Computed values

At the rSCAN level, YScIn₂Al₂N₆ (space group C2) (remark: doubtful: it includes the strain energy of another functional's geometry) shows a ScInAlN₃–YInAlN₃ mixing energy (Imm2 endmembers as reference) of 5.319 meV atom⁻¹.